At the DFT-r2SCAN level, a Ga atom (bonded to 4 O; 3.96 Å from the defect) at interstitial H (charge +1; as a hydroxyl; nearest metals Zn at 2.3 Å, Zn at 2.4 Å, Ga at 2.4 Å, Ga at 2.5 Å and In at 3.0 Å) in amorphous In-Ga-Zn-O (In:Ga:Zn = 2:3:1) (remark: not checked against measurements; a learned potential made the glass; without the cell's charged background, about 0.2 eV higher per unit of positive charge; with the core hole its sign may differ) shows an initial-state gallium 1s core-electron binding energy minus its mean value in the film without defects of 0.09 eV and an initial-state Ga 1s core-level binding energy shift relative to the same atom in the defect-free structure of -0.06 eV.
According to PBEsol ΔSCF on r2SCAN+rVV10 geometries, a C atom (in C12H29N3Ta; bonded to 3 H and C; one of 7 alike) of the adsorbed product of the step O-H* + Ta(NtBu)(NEt2)3 → O-Ta(NtBu)(NEt2)2* + HNEt2 on hydroxylated hexagonal La2O3(0001) (10.0 OH/nm²) (surface coverage 0.83 nm⁻²) (remark: not checked against measurements; one of several forms of this termination; the surface is metastable, as it has a lower form; the product may have lower forms; a little less sure, as it converged slowly) has a core-level C 1s binding-energy shift (relative to C bonded to 3 H and C in gaseous Ta(NtBu)(NEt2)3, C-C 1.53 Å) of -1.44 eV.